Computed values

With r²SCAN, we obtain for InBPSb [Pmm2] a density of electronic states g(E) within roughly 0.2 eV on either side of the Fermi level of 0.203 states/eV per atom.
Calculations on SrMgZnGa2 [I-4m2] (+0.75% biaxial strain in the (110) plane) with HISS yield a density of electronic states g(E) within roughly 0.2 eV on either side of the Fermi level of 0.387 states/eV per atom, a strain energy Es of 0.928 meV atom⁻¹ and a half-trace of the in-plane stress tensor (compression negative) of 0.742 GPa.
Calculations on TiAg2In4 [P4/mmm] with HSE06 yield a density of electronic states g(E) within roughly 0.2 eV on either side of the Fermi level of 0.332 states/eV per atom.
Calculations on Sc2GaP [Cmcm] with PBEsol yield a density of electronic states g(E) within roughly 0.2 eV on either side of the Fermi level of 0.464 states/eV per atom, a polycrystalline shear modulus in the Voigt-Reuss-Hill approximation of 51.56 GPa, a Young's modulus (Voigt–Reuss–Hill average) of 129.9 GPa, a Poisson's ratio νH in the Hill approximation of 0.259, a speed of sound (longitudinal, polycrystalline) of 6.136 km/s and a speed of sound (shear waves, polycrystal) of 3.498 km/s.
Calculations on Sc2ZrGaC [P4/mmm] with r²SCAN yield a density of electronic states g(E) within roughly 0.2 eV on either side of the Fermi level of 0.376 states/eV per atom.
With PBEsol, we obtain for V4WRu [Cmmm] (-1% biaxial strain in the (001) plane) a density of electronic states g(E) within roughly 0.2 eV on either side of the Fermi level of 0.494 states/eV per atom, a strain energy Es of 3.418 meV atom⁻¹ and a half-trace of the in-plane stress tensor (compression negative) of -4.172 GPa.
With BLYP, we obtain for BaZnGa [Imm2] (on the lattice of SrZnGa) a density of electronic states g(E) within roughly 0.2 eV on either side of the Fermi level of 0.636 states/eV per atom.
With PBEsol, we obtain for Ag2HgGeS2Te2 [Fmm2] (on the lattice of Ag2HgSnS2Te2) a density of electronic states g(E) within roughly 0.2 eV on either side of the Fermi level of 0.106 states/eV per atom.